Calculations on the recoil ejection of Mo from the surface of bare Mo(100) (kick along the outward normal to the Mo atom, which has 9 Mo-Mo bonds to the surface and is outermost, 0.79 nm² cell at 0 K, one trajectory after a recoil of 6.766 eV) with r2SCAN molecular dynamics yield an out-of-plane kinetic energy of the molybdenum atom at 167.36 fs of 0.66 eV, an out-of-plane kinetic energy of the molybdenum atom at 209.36 fs of 0.46 eV and an out-of-plane kinetic energy of the molybdenum atom at 269.36 fs of 0.32 eV.